r2SCAN predicts that Pb₂Cd₄Se₃Te₃ (Cm) (at 3 GPa) has a calculated smallest direct gap of 1.424 eV. MACE-MPA-0 (machine-learned potential) predicts that W₂Ni₂AgAu (Imma) has a bulk modulus of 177 GPa.